At the rev-vdW-DF2 level, an ordered monolayer of the carboxylic acid C7H6O2 (R-COOH → RCOO* + H*, R = phenyl, H* on a surface anion) on clean monoclinic ZrO₂(1̄11) (4.51 molecules per nm², 2 per cell) (remark: this kind of calculation missed its lab check; such tilts were far too large) shows a mean tilt angle θ of the tails relative to the surface normal of 18 degrees. According to r²SCAN+rVV10, (dimethylamino)trimethylsilane adsorbed on clean Ru(101̄0) surface (0.92 nm² cell) (remark: r2SCAN+rVV10's magnetism here may be an artefact) has a Δμz of the cell on adsorption, with z along the outward normal and positive meaning positive end outward of 0.80 e Å, a Δφ on adsorption of -1.58 eV, a zero-point energy correction to the adsorption energy of 0.00 eV and an entropy change upon adsorption within the harmonic approximation, T = 250 °C, p = 1 bar of -209 J/(mol K). At the CCSD(T)//ωB97X-D3(BJ) level, the gas-phase dissociative ionization e⁻ + SiCpMe → SiMe⁺ + Cp + 2 e⁻ (remark: not checked against measurements) shows a thermochemical threshold at 0 K of 10.03 eV. According to detailed balance with unit sticking on RPBE//rev-vdW-DF2, NiCl₂ adsorbate on Ni-terminated δ-Ni₂Si(100) (lattice axes b < a < c) (remark: the same calculation in rev-vdW-DF2 missed its lab check on binding energies) has a log10(k_des/s⁻¹) at 200 °C of -11.4, a log10(k_des/s⁻¹) at 300 °C of -6.5 and a log10(k_des/s⁻¹) at 400 °C of -3.1. At the ωB97M-V/SMD//B3LYP-D4 with no outer waters level, [Ni(C₃H₄N₂)₂(H₂O)₄]2+ (solvent: water) (octahedral, triplet, ligand bound by 2 ring N, protonated at ring N ×2; ligand, in any protonation state: pyrazole) shows an energy of the highest occupied molecular orbital of -9.806 eV, an E_LUMO (possibly a diffuse state) of 0.483 eV, an implicit solvation energy of -781.8 kJ mol⁻¹ and a dipole moment about the center of mass of 7.58 D. According to HSE06, the N-Al pair (N_O–Al_Zn) in InGaZnO₄ (space group P2/m) (Ga and Zn ordered in rows, charge +1, spin 1/2, on the O site with 2 Ga and 2 Zn at a mean 2.03 Å, about Cs symmetry, nucleus: O with 1 Al at 1.84 Å and 3 In at 2.22 to 2.23 Å, 2.7 Å from the atom with the most spin) has a PAW-sphere p spin population of the atom of 0.030 electrons. According to harmonic transition-state theory on optB88-vdW//rev-vdW-DF2, the reaction Ni(tmeda)Cl* → Ni(tmeda)* + Cl* on Al/Ni-terminated NiAl(110) (tmeda: tetramethylethylenediamine) (remark: the same calculation in rev-vdW-DF2 missed its lab check on barriers; no saddle, as the path falls straight to the products) has a base-10 logarithm of the forward reaction rate constant in s⁻¹ at 200 °C of 11.0, a base-10 logarithm of the forward reaction rate constant in s⁻¹ at 300 °C of 11.3, a base-10 logarithm of the forward reaction rate constant in s⁻¹ at 400 °C of 11.5 and a log10 of the reverse rate coefficient in s⁻¹ per surface site at 300 °C, for unit coverages of the reacting species of 11.5. At the r²SCAN+rVV10 level, GaMe3 adsorbed on hydroxylated monoclinic HfO2(001), with 7.6 bridging OH per nm² (coverage 0.95 per nm², intact) shows an adsorbate net charge from Bader analysis of -0.04 e and a change in vacuum level on adsorption of 0.23 eV. At the ωB97X-D3(BJ) level, gaseous SnOF2⁻ (doublet, anion of: difluorooxotin) shows a harm. freq. (mode 1/6, ascending) of 139 cm-1, a harm. freq. (mode 2/6, ascending) of 160 cm-1, a harm. freq. (mode 3/6, ascending) of 179 cm-1, a harm. freq. (mode 4/6, ascending) of 496 cm-1, a harm. freq. (mode 5/6, ascending) of 508 cm-1 and a harm. freq. (mode 6/6, ascending) of 570 cm-1. According to harmonic transition-state theory on r²SCAN+rVV10//rev-vdW-DF2, the dissociation of adsorbed SiIN(CH₃)₂ into adsorbed SiN(CH₃)₂ and I on Si/Ti-terminated C54 TiSi₂(131) (a < b < c setting) (remark: the same calculation in rev-vdW-DF2 missed its lab check on barriers; the barrier may be far too high, as the path may not begin at the reactant's lowest pose; the path may not begin at the reactant's pose; the saddle is mainly another motion than the bond's breaking) has a log10 of the reverse rate coefficient in s⁻¹ per surface site at 300 °C, for unit coverages of the reacting species of -2.9. According to PW6B95-D3(BJ)//ωB97X-D3(BJ), an intermediate in the gas-phase ligand-exchange reaction RhCl(CO)₂ + AlH₃ → RhH(CO)₂ + AlH₂Cl (singlet, with both the old and the new bonds) (remark: not checked against measurements) has a ΔH(298 K) relative to separated reactants of -240.7 kJ mol⁻¹. According to rev-vdW-DF2//r²SCAN+rVV10, the reaction Al-O-H* + HfCl4 → Al-O-HfCl3* + HCl (next cycle's ligand exchange; following O-H* + AlMe3 → O-AlMe2* + CH4 and then O-AlMe2* + H2O → O-AlMe(OH)* + CH4 and then O-AlMe(OH)* + H2O → O-Al(OH)2* + CH4; the grafted Al is bonded to one O and one OH of the surface) on α-cristobalite SiO₂(101) surface with a single-silanol density of 4.9 nm⁻² (1.63 nm² cell) (remark: not checked against measurements) has an E_ads before reaction (negative = bound) of -1.51 eV, an energy of reaction between isolated reactants and isolated products of -0.30 eV, an energy of the separated products relative to the separated reactants, at the best site found of -0.51 eV, a ΔE_rxn from the separated reactants to the adsorbed products, prior to desorption of -0.51 eV and an energy needed to release the adsorbed product into the gas phase of 0.21 eV. At the LAK on r²SCAN geometries level, a Zn atom (bonded to 4 O; 3.44 Å from the defect) at interstitial H (charge -1; as H on metal; nearest metals Ga at 1.5 Å, Zn at 2.5 Å, In at 2.5 Å, Ga at 3.0 Å and Zn at 3.4 Å) in a-In–Ga–Zn–O with cation ratio In:Ga:Zn = 1:3:2 (remark: such values missed their lab check; a learned potential made the glass; usually not the lowest form at this charge) shows a ⁶⁷Zn quadrupole coupling constant (C_Q) of 22.8 MHz. According to r2SCAN, the Na interstitial in ferroelectric LiTaO₃ (space group R3c) (remark: a lower state may be missing) has an unpaired electron count at charge 0 of 1. At the PBEsol level, the [11̄1] step on the (110) surface of WSi₂ (C11b structure, unreconstructed, one layer high, from the vicinal (2 1 -1) surface with terraces 5.9 Å wide, lowest-energy edge termination in PBEsol at midway chemical potentials, whose least coordinated atom is Si with 5 neighbours, stoichiometric) (remark: the same calculation in r2SCAN+rVV10 missed its lab check) shows a formation energy per step-edge period of 440 meV and a step energy per unit length of 97.3 meV/Å. According to ωB97M-V/C-PCM//B3LYP-D4, the aqueous cleavage of the Al-O bond of AlF2(H2O)-OAl(OH)2(H2O) (a cluster model of Al2O3) by acid hydrolysis with H3O⁺ (3 further explicit waters, etchant at 1 mol/L, hydrolysis) (remark: this method missed its lab check; the change with temperature is unreliable; the metal has fewer neighbors than in many solids, so may react far more easily than its film; the metal may hold too few waters; ωB97M-V's barriers on metals are below measured ones; forms with a further bridge, which can be much lower, were left out) has a decadic logarithm of the Eyring–Polanyi rate per bond in s⁻¹ at 80 °C with etchant at 1 mol dm⁻³ of 3.7 and a decadic logarithm of the Eyring–Polanyi rate per bond in s⁻¹ at 160 °C with etchant at 1 mol dm⁻³ of 5.2. According to ωB97X-D3(BJ), gaseous GeF2(NH2)⁺ (singlet, cation of: amidodifluorogermanium) has a distance from central Ge to ligand F of 1.665 Å, a R_Ge–N of 1.714 Å, a fluorine–germanium–fluorine angle of 115 degrees and a fluorine–germanium–nitrogen angle of 123 degrees. At the r²SCAN ΔSCF on r²SCAN+rVV10 geometries level, a C atom (in C8H13Pt; bonded to 3 C) of the adsorbed product of the step Pt(MeCp)Me3 → Pt(MeCp)Me2* + Me* on clean Ir(111) surface (coverage 0.98 per nm²) (remark: not checked against measurements; the product may have lower forms) shows a core-level C 1s binding-energy shift (relative to C bonded to 3 C and Pt in gaseous Pt(MeCp)Me3, after adding the adsorbate-free surface's work function) of -1.49 eV, an initial-state part of the C 1s shift (relative to C bonded to 3 C and Pt in gaseous Pt(MeCp)Me3, after adding the adsorbate-free surface's work function) of 1.68 eV and a final-state (screening) part of the C 1s shift (relative to C bonded to 3 C and Pt in gaseous Pt(MeCp)Me3, after adding the adsorbate-free surface's work function) of -3.17 eV. According to r²SCAN + T-matrix and Boltzmann transport, a Cu atom occupying an Al lattice site in AlSb (space group F4̄3m) (charge -2, no free-carrier scattering, 1e20 defects/cm³) (remark: this method missed its lab check on dopants that give free carriers; the defect's scattering is probably a little low) has an average rate of phonon scattering by defects at 0.5 THz from bond-stiffness changes alone of 0.014 ns⁻¹, an average rate of phonon scattering by defects at 1 THz from bond-stiffness changes alone of 0.29 ns⁻¹, an average rate of phonon scattering by defects at 1.5 THz from bond-stiffness changes alone of 3.3 ns⁻¹, an average rate of phonon scattering by defects at 2 THz from bond-stiffness changes alone of 17 ns⁻¹ and an average rate of phonon scattering by defects at 3 THz from bond-stiffness changes alone of 27 ns⁻¹. According to scalar-relativistic r²SCAN, the isolated neutral As–Ag diatomic system (lowest electronic state found, relative to the separate atoms) (remark: not checked against measurements; the basis may hold a barely bound electron too tightly) has a pair interaction energy at an interatomic distance of 0.35 Å of 6382.8 eV. At the optB88-vdW//rev-vdW-DF2 level, NH2NH adsorbed on Mo(110) precovered with 1.1 PhEt per nm² (1.75 nm² cell, PhEt: ethylbenzene) (remark: the same calculation in rev-vdW-DF2 missed its lab check on clean surfaces) shows a formation energy relative to NH₃(g) and H₂(g) of -0.26 eV. According to ωB97X-D3(BJ), the gas-phase silylation reaction Mo(N(CH₃)₂)4 + SiH₄ → Mo(N(CH₃)₂)3(SiH₃) + HN(CH₃)₂ (remark: a ground state's spin is unsure) has a Mo–Si internuclear separation for the new bond in the first-listed product of 2.48 Å, a MBO of the newly formed Mo–Si bond in product 1 of 0.99 and a q_Hirshfeld(Mo) in product 1 of 0.58 e. At the CCSD(T)//ωB97X-D3(BJ) level, the gas-phase ligand-exchange reaction BCl₃ + AlI₃ → BCl₂I + AlClI₂ (remark: not checked against measurements; its basis overbinds saddles with such heavy atoms, so the barrier is probably too low) shows an enthalpy of the singlet transition state for step 1 of 2 relative to the separated reactants at 298 K of -10.2 kJ mol⁻¹. At the transition-state theory on r²SCAN+rVV10 level, the reaction NH2* + iPrOH → OiPr* + NH3 (iPrOH = isopropanol) on NH₂/NH-terminated amorphous Si₃N₄ (4.3 NH₂/nm², 4.3 NH/nm²) (1.16 nm² cell, gas at 10 Pa) (remark: this method missed its lab check on sticking probabilities; its edge-sharing tetrahedra may be unusually reactive; one patch of a glass that a learned potential made; the slab has a lower form; with estimated vibrations) shows a log10(net TOF / s⁻¹) at 150 °C, without competing reactions of -9.3, a log10(net TOF / s⁻¹) at 250 °C, without competing reactions of -7.7, a log10(net TOF / s⁻¹) at 350 °C, without competing reactions of -6.6 and a log10(net TOF / s⁻¹) at 450 °C, without competing reactions of -5.8.